DFT results

DFT (r2SCAN) run on Ag4TeO4S [P213], Se(S), 1 in 4 finished: a-axis lattice constant = 8.778 Å, avg. dopant–NN distance (4 neighbors) = 1.655 Å, per-atom volume change ΔV/V0 = 1.310 %
DFT (r2SCAN) run on intermetallic Pt3Cu5 [R-3m], Ga(Pt), 1 in 12 finished: a-axis lattice constant = 5.373 Å, c lattice constant = 12.68 Å, avg. dopant–NN distance (12 neighbors) = 2.632 Å, per-atom volume change ΔV/V0 = -0.412 %
DFT (r2SCAN) run on scandium bismuth sulfide Sc2BiS [R-3m], As(Bi), 1 in 7 finished: a-axis lattice constant = 3.900 Å, c lattice constant = 19.68 Å, avg. dopant–NN distance (6 neighbors) = 2.754 Å, per-atom volume change ΔV/V0 = -1.514 %
DFT (r2SCAN) run on GaAl6N7 [Imm2], Si substituting for Al (site 3 of 3), 16.7% Si finished: a-axis lattice constant = 3.092 Å, b = 21.55 Å, c lattice constant = 4.368 Å, avg. dopant–NN distance (4 neighbors) = 1.796 Å, per-atom volume change ΔV/V0 = -1.498 %
DFT (r2SCAN) run on calcium silver zinc silicide CaAgZnSi2 [I-4m2], Ni(Ag), 1 in 5 finished: a-axis lattice constant = 4.155 Å, c lattice constant = 10.38 Å, avg. dopant–NN distance (4 neighbors) = 2.338 Å, per-atom volume change ΔV/V0 = -2.647 %
DFT (r2SCAN) run on ordered Cd0.4Zn0.6Se [R3m] finished: a-axis lattice constant = 4.124 Å, c lattice constant = 51.08 Å
DFT (PBEsol) run on hexagonal gadolinium indate, Pb(In), 1 in 6 finished: a-axis lattice constant = 6.367 Å, c lattice constant = 12.38 Å, avg. dopant–NN distance (5 neighbors) = 2.250 Å, per-atom volume change ΔV/V0 = 1.745 %
DFT (r2SCAN) run on Cd3ZnS3Te [R3m], Se(Te), 1 in 4 finished: a-axis lattice constant = 8.313 Å, c lattice constant = 10.31 Å, avg. dopant–NN distance (4 neighbors) = 2.583 Å, per-atom volume change ΔV/V0 = -1.372 %
DFT (r2SCAN) run on Ga2GeO5 [Pnnm], V substituting for Ge, 1 in 4 finished: a-axis lattice constant = 8.086 Å, b = 8.350 Å, c lattice constant = 5.858 Å, avg. dopant–NN distance (4 neighbors) = 1.798 Å, per-atom volume change ΔV/V0 = 0.612 %
DFT (r2SCAN) run on lutetium thallium sulfide LuTlS2 [R-3m], In(Tl), 1 in 7 finished: a-axis lattice constant = 3.925 Å, c lattice constant = 22.54 Å, avg. dopant–NN distance (6 neighbors) = 3.212 Å, per-atom volume change ΔV/V0 = -0.222 %
DFT (r2SCAN) run on Ga3Al5P7As [R3m] finished: a-axis lattice constant = 3.885 Å, c lattice constant = 76.13 Å
DFT (r2SCAN) run on ScPd5Te [P4/mmm] finished: a-axis lattice constant = 4.065 Å, c lattice constant = 7.384 Å